Calculations on ordered Rb0.5K0.5Tl2Bi (No. 166) with PET-OMat-S (machine-learned potential) yield an enthalpy of formation of -0.17 eV/atom.